Computed values

Task: estimate the phonons alone in r²SCAN, at 300 K result for monoclinic Er5GeS5 [C2/m].
Answer: electron MFP at 300 K (r²SCAN, incl. SOC correction if any) 13.1 nm and r2SCAN electron-phonon resistivity at 300 K, SOC-corrected where applicable 27.86 micro-ohm cm

Task: estimate the DFT (r2SCAN) result for Ba2Ga [C2/m].
Answer: root-mean-square Fermi speed ⟨v_F²⟩^(1/2) 2.15 10⁵ m/s, ωp,a 1.36 eV, intraband plasma frequency for b-axis polarisation 2.35 eV, plasma frequency along the c axis 1.54 eV and largest minus smallest plasma energy calculated with r2SCAN 0.99 eV

Q: What does time-dependent r²SCAN give for V2MoMnB4 [Pmm2]?
A: The energy loss at the strongest EEL peak by time-dependent density functional theory is 24.7 eV.

Q: What does DFT (r2SCAN) give for rhombohedral ScGa(BO3)2 [R-3]?
A: The ΔEf is -2.80 eV/atom.

Task: estimate the r²SCAN+U result for trigonal BiNiIO6 [P-31c].
Answer: average volume per atom 12.9 Å3/atom

Task: estimate the DFT (r2SCAN) result for the (001) surface of Rh5Pt2 [I4/mmm].
Answer: surface energy σ 1.84 J/m²

Q: What does DFT (r2SCAN) give for orthorhombic CaYO(BO3) [Pnma]?
A: The ρ is 3.77 g/cm^3, the energy above the convex hull of competing phases is -8 meV atom⁻¹ and the cohesive energy Ec is 6.78 eV/atom.

Task: estimate the linear response in r²SCAN result for orthorhombic La2NiSi [Amm2].
Answer: electron-phonon coupling constant λ (r2SCAN) 1.75

Task: estimate the hybrid DFT (HSE06) result for Ca4ZrN4 [P-1].
Answer: net magnetic moment μ 0.00 μ_B/atom

Task: estimate the DFT (r2SCAN) result for hexagonal Sc2MnNi3 [P6_3/mmc].
Answer: net magnetic moment μ 0.59 μ_B/atom

Q: What does G0W0 from r²SCAN give for orthorhombic TaMo3 [Immm]?
A: The inelastic lifetime τ of 2 eV electrons in the G0W0 approximation is 18.1 fs, the G₀W₀ IMFP for 2 eV electrons is 8.3 nm, the G₀W₀ IMFP for 5 eV electrons is 1.2 nm, the quasihole lifetime at 2 eV from one-shot GW is 9.1 fs and the hot-hole inelastic mean free path λh at 2 eV from one-shot GW is 4.0 nm.

Task: estimate the DFT (r2SCAN) result for the (10-11) surface of AlZr3N2 [P63/mmc].
Answer: surface energy σ 1.83 J/m²

Q: What does hybrid DFT (HSE06) give for RbAs [P212121]?
A: The computed electronic band gap is 1.29 eV.

Q: What does strained cells' levels (r²SCAN, without spin-orbit coupling) give for Ag2ZnGeTe4 [I-4]?
A: The hole deformation potential Ξh is 3.0 eV.

Q: What does Boltzmann equation in r²SCAN, with Na's mass set to 6.9 give for chalcopyrite NaPN2 [I-42d] (temperature: 300, grain: 20, mass of: Na, mass: 6.9)?
A: The r2SCAN Boltzmann-transport lattice thermal conductivity κ_lat at 300 K, averaged over x, y and z, with the mass of one element artificially changed is 29.04 W m-1 K-1, the maximum directional κL at 300 K from the r2SCAN phonon Boltzmann transport equation with one element's mass modified is 30.59 W m-1 K-1, the smallest principal component of the lattice thermal conductivity tensor at 300 K from the Boltzmann transport equation with r²SCAN and a modified mass for one element is 25.95 W m-1 K-1, the lattice thermal conductivity anisotropy κ_max/κ_min at 300 K with one element's mass changed (BTE, r2SCAN) is 1.18, the isotopically pure average lattice thermal conductivity at 300 K (r2SCAN, BTE, one element's mass changed) is 29.06 W m-1 K-1 and the mean phonon Γ/ω at 300 K (r2SCAN BTE, atomic mass of one species altered) is 0.91 %.

Task: estimate the Ziman's formula (on r²SCAN's electron-phonon coupling, with PBEsol's spin-orbit correction) result for rhombohedral W7Cr [R-3m].
Answer: r2SCAN phonon-limited temperature coefficient of resistivity α at 300 K with any correction for spin-orbit coupling 0.375 % per K